BiTiO3 (space group No. 99) was studied in DFT-PBE, where its density of states within about 0.4 eV of the Fermi level equals 0.507 states/eV per atom. Within DFT-PBE, a Ru_Nb center in TaNb2N3 (space group No. 187) (site fraction 1/8) is found to have a density of states within about 0.4 eV of the Fermi level of 0.203 states/eV per atom.